Crystal	Symmetry	System	Theory	D(E) averaged from about 0.4 eV below to about 0.4 eV above EF [states/eV per atom]
CaCu2Zn3	P6/mmm	neutral Cu vacancy, 36-atom cell	PBEsol	0.448